Calculated properties

Within PBEsol, a neutral Nb antisite on the Au site (NbAu) in hexagonal AuC₂Nb₄Zn in P-6m2 (32-atom simulation cell) is found to have a DOS near E_F (about ±0.4 eV) of 0.563 states/eV per atom.

A Ga substitutional on Al (GaAl) (next to 2 Al) in triclinic Al₃CuY₃ in P-1 (1 in every 12 substituted) was studied in r2SCAN+SOC, where its DOS near E_F (about ±0.4 eV) equals 0.721 states/eV per atom.

Cd substituting for Pb in PbO2 in Pnma (6.25% Cd) was studied in HSE06, where its DOS near E_F (about ±0.4 eV) equals 0.186 states/eV per atom.

Within r2SCAN, rhombohedral GeMn₃Ta₂ in R-3m is found to have a DOS near E_F (about ±0.4 eV) of 0.713 states/eV per atom, a spin polarization near the Fermi level of 5.73 % and a maximum site-projected spin moment of 2.058 μ_B.

Sc substituting for Nb in rock-salt NbC in Fm-3m (1 in 16) was studied in r2SCAN+SOC, where its DOS near E_F (about ±0.4 eV) equals 0.350 states/eV per atom.

Within HSE12s, hexagonal AlB₈Ta₃ in P6/mmm is found to have a DOS near E_F (about ±0.4 eV) of 0.219 states/eV per atom.

Within r2SCAN, a Ni substitutional on Co (NiCo) (6-fold site) in CaCu5-type Co₅Y (dopant: Ni, 10%) is found to have a DOS near E_F (about ±0.4 eV) of 1.001 states/eV per atom, a spin polarization near the Fermi level of -71.48 %, a total spin moment per cell of 14.65 μ_B and a maximum site-projected spin moment of 1.854 μ_B.

A Bi substitutional on Sn (BiSn) (9-fold site) in monoclinic Ba₃In₂Sn₃ in P2₁/m (1 in every 12 substituted) was studied in r2SCAN+rVV10+SOC, where its DOS near E_F (about ±0.4 eV) equals 0.417 states/eV per atom.

triclinic Cl₂Sb₅Se₁₈Y₂₅ in P1 (dopant pair: middle) was studied in HSE06, where its DOS near E_F (about ±0.4 eV) equals 0.428 states/eV per atom.

monoclinic FeIr₉Sn₈ in C2/m (closely spaced dopants) was studied in r2SCAN, where its DOS near E_F (about ±0.4 eV) equals 0.436 states/eV per atom, its spin polarization near the Fermi level equals -8.66 %, its total spin moment per cell equals 7.984 μ_B, its maximum site-projected spin moment equals 3.473 μ_B and its pair interaction energy (negative = attractive) equals -0.095 eV.

Within PBEsol, a Zn substitutional on Cu (ZnCu) in monoclinic Cu₂Ga₇Sr₃ in C2/m (1 in every 6 substituted) is found to have a DOS near E_F (about ±0.4 eV) of 0.371 states/eV per atom.

Within PBEsol, Co substituting for Cu in Sr3Ni4Cu4 in I-42m (1 in 12) is found to have a DOS near E_F (about ±0.4 eV) of 0.675 states/eV per atom, a spin polarization near the Fermi level of -21.21 %, a total spin moment per cell of 2.462 μ_B and a maximum site-projected spin moment of 1.603 μ_B.

An As substitutional on Ge (AsGe) in tetragonal B₂GeRh₅Sc₂ in P4/mbm (1 in every 4 substituted) was studied in r2SCAN+SOC, where its DOS near E_F (about ±0.4 eV) equals 0.255 states/eV per atom.

Within vdW-DF-cx, triclinic Al₆As₄BGaN₄ in P1 is found to have a DOS near E_F (about ±0.4 eV) of 0.046 states/eV per atom.

Within HSE12, IrPdNi2Si2 in P4mm is found to have a DOS near E_F (about ±0.4 eV) of 0.213 states/eV per atom.

Within r2SCAN, a neutral C interstitial in Zr2FePd9 in P4/mmm (24-atom cell) (remark: doubtful: the average over energy may be far from the value at the Fermi level itself, and can even change the other way) is found to have a DOS near E_F (about ±0.4 eV) of 0.324 states/eV per atom.

A Si substitutional on Al (SiAl) (site 3 of 3) in monoclinic Al₅InSc₆ in C2/m (1 in every 10 substituted) was studied in PBEsol, where its DOS near E_F (about ±0.4 eV) equals 0.639 states/eV per atom.

Within HISS, monoclinic Br₂Nb₆Pd₃S₁₆ in Cm (closely spaced dopants) is found to have a DOS near E_F (about ±0.4 eV) of 0.162 states/eV per atom.

ZrTiGe in I4/mmm was studied in r2SCAN, where its DOS near E_F (about ±0.4 eV) equals 0.931 states/eV per atom.

An Au substitutional on Cu (AuCu) in tetragonal CuMg₄O₅ in I4/mmm (1 in every 5 substituted) was studied in r2SCAN+D3(BJ), where its DOS near E_F (about ±0.4 eV) equals 0.125 states/eV per atom, its spin polarization near the Fermi level equals -11.48 %, its total spin moment per cell equals 3.229 μ_B and its maximum site-projected spin moment equals 0.542 μ_B.

MoPt6Pd in P4/mmm was studied in r2SCAN+rVV10, where its DOS near E_F (about ±0.4 eV) equals 0.914 states/eV per atom.

Within r2SCAN, Fe substituting for Rh in RhPt3 in I4/mmm (1 in 8) (remark: doubtful) is found to have a DOS near E_F (about ±0.4 eV) of 1.248 states/eV per atom and a total spin moment per cell of 18.05 μ_B.

A Sb substitutional on Nb (SbNb) in trigonal CN₄NbTa₄ in P3m1 (1 in every 4 substituted) was studied in MS-B86bl, where its DOS near E_F (about ±0.4 eV) equals 0.308 states/eV per atom.

A neutral Pb vacancy in Zr5Pb3Te in P63/mcm (36-atom cell) was studied in r2SCAN+SOC, where its DOS near E_F (about ±0.4 eV) equals 0.585 states/eV per atom.